{"compound": "wurtzite AlN alloyed with Er at 33.3% of the cation sites", "system": "stress-free, one quasi-random Al32Er16N48 cell, single domain", "method": "r2SCAN", "remark": "the same calculation in r2SCAN+rVV10 missed its lab check", "piezoelectric coefficient d33 [pm/V]": 15.8, "piezoelectric coefficient d31 [pm/V]": -6.7, "piezoelectric coefficient d15 [pm/V]": -4.3, "film piezoelectric modulus d33,f under substrate clamping, along c [pm/V]": 8.72}
{"compound": "HfO₂ in the polar orthorhombic Pca2_1 structure with Zr replacing 50% of the cations, the dopants filling adjacent (001) cation planes of the polar phase in turn", "system": "stress-free, Hf16Zr16O64 cell, single domain, axis 1 the long one and 3 along the polarization as counted from fluorite", "method": "HSE06", "remark": "not checked against measurements", "piezoelectric coefficient d33 [pm/V]": -1.7, "piezoelectric coefficient d31 [pm/V]": -3.9, "piezoelectric coefficient d32 [pm/V]": -1.9, "piezoelectric coefficient d15 [pm/V]": -3.5, "piezoelectric coefficient d24 [pm/V]": 6.3, "film piezoelectric modulus d33,f under substrate clamping, along c [pm/V]": -3.31}
{"compound": "wurtzite Al₀.₆₇Sc₀.₃₃N alloyed with La at 8.33% of the cation sites", "system": "stress-free, one quasi-random Al28Sc16La4N48 cell, single domain", "method": "HSE06", "remark": "the same calculation in r2SCAN+rVV10 missed its lab check", "piezoelectric coefficient d33 [pm/V]": 20.2, "piezoelectric coefficient d31 [pm/V]": -7.8, "piezoelectric coefficient d15 [pm/V]": -4.8, "film piezoelectric modulus d33,f under substrate clamping, along c [pm/V]": 11.29}
{"compound": "Sc-doped polar orthorhombic Hf₀.₅Zr₀.₅O₂ (Pca2₁) with Sc on 12.5% of cation sites and charge-compensating vacancies on 3.12% of O sites", "system": "stress-free, one quasi-random Hf14Zr14Sc4O62 cell, single domain, axis 1 the long one and 3 along the polarization as counted from fluorite", "method": "PBEsol", "remark": "not checked against measurements; functionals disagree widely", "piezoelectric coefficient d33 [pm/V]": -0.3, "film piezoelectric modulus d33,f under substrate clamping, along c [pm/V]": -0.71}